Na4BeAs2 [R-3m], temperature: 300
functional: r2SCAN+rVV10
lattice thermal conductivity in its best direction at 300 K by the Boltzmann equation in r2SCAN: 2.47 W/(m K)
lattice thermal conductivity in its worst direction at 300 K by the Boltzmann equation in r2SCAN: 2.10 W/(m K)
ratio of the best direction's lattice thermal conductivity to the worst's at 300 K by the Boltzmann equation in r2SCAN: 1.18
mean lattice thermal conductivity with one isotope of each element at 300 K by the Boltzmann equation in r2SCAN: 2.35 W/(m K)
mean width of the phonons, as a share of their frequency, at 300 K by the Boltzmann equation in r2SCAN: 3.1 %
free path beyond which half of the heat is carried at 300 K by the Boltzmann equation in r2SCAN: 18.3 nm